Within PBEsol, the band of the antisymmetric C-H stretch of CH3 bonded to C (mixed with the C-H stretch of CH2 bonded to C and N; 13 modes per cell) at the reacting site after the step O-H* + Hf(NEt2)4 → O-Hf(NEt2)3* + HNEt2 on OH-terminated α-cristobalite SiO₂(101) with 4.9 single Si-OH groups per nm² (1.6 nm² surface cell) (remark: not checked against measurements; the product may have lower forms) is found to have an infrared intensity (per cell, field normal to the surface) of 51 km/mol.